At the HSE06 level, As on Si's site next to interstitial H in alpha-quartz SiO2 (space group P3221) (charge +1, spin 1/2, about C1 symmetry, nucleus: O with 1 Si at 1.65 Å and 1 As at 1.72 Å, 1.72 Å from the atom with the most spin) (remark: this charge is never the stable one) shows a local p-channel spin population (PAW-sphere projection) of 0.033 electrons.

At the HSE06 level, a hafnium self-interstitial (Hfᵢ) in m-HfO₂ (charge +1, spin 1/2, about C1 symmetry, nucleus: O with 4 Hf at 2.11 to 2.25 Å, 3.35 Å from the atom with the most spin) shows a local p-channel spin population (PAW-sphere projection) of 0.012 electrons.